First-principles data

AM05 gives a (110)-oriented surface of TaW2Mo (space group Fm-3m, No. 225) (4.5-Å-thick slab) a density of states within about 0.2 eV of the Fermi energy of 0.926 states/eV per atom. HISS predicts that Pd4Cu3In2 (space group C2/m, No. 12) has a density of states within about 0.2 eV of the Fermi energy of 0.252 states/eV per atom. PET-MAD-S 1.6 (machine-learned potential) gives FrAsH (space group C2/m) (remark: doubtful: it relaxed to a cell whose proportions differ from the given one's by over 8%) an E_f of -0.34 eV per atom. r2SCAN meta-GGA predicts that the point defect Zn_Cu in Hf4CuGaC2 (space group P-6m2, No. 187) (substitution level 1/4) has a density of states within about 0.4 eV of the Fermi energy of 0.452 states/eV per atom.